Computed values

Er(OH)2Cl in P21/m by r²SCAN+rVV10 shifted to the HSE06 gap -> refractive index at long wavelengths 1.80, electronic permittivity 3.26, refractive index at 589 nm 1.83, birefringence at long wavelengths 0.066, birefringence at 589 nm 0.069, Abbe number 56
CaPd4AuSn2 in R-3m by DFT (r2SCAN) -> interband ε2 (0.5 eV) 62, interband ε2 (0.75 eV) 38, interband ε2 (1 eV) 19, interband ε2 (1.25 eV) 13, interband ε2 (1.5 eV) 9.7, interband ε2 (2 eV) 10
Y6PtP2S3 in C2/m by DFT (r2SCAN) -> wavelength (dip in reflectance) 540 nm, reflectance (dip in reflectance) 20 %
AgNiF5 in C2/c by r²SCAN+U -> bulk modulus 43 GPa
SrRuGe3 in I4mm by DFT (r2SCAN) -> wavelength (dip in reflectance) 440 nm, reflectance (dip in reflectance) 42 %
Mn3Pd12Pt in P4/mmm by DFT (r2SCAN) -> magnetisation 0.80 T, spin polarisation at Fermi level -48 %
Ta2PtAl in P4mm by DFT (r2SCAN) -> theoretical band gap 0.0 eV
Sc4CuGa3 in R-3m by DFT (r2SCAN) -> plasma frequency 3.16 eV, rms Fermi velocity 3.12 ×10⁵ m/s, resistivity times mean free path 17.6 ×10⁻¹⁶ Ω m², lowest plasma frequency 3.01 eV, highest plasma frequency 3.23 eV, resistivity times mean free path along best axis 17.1 ×10⁻¹⁶ Ω m²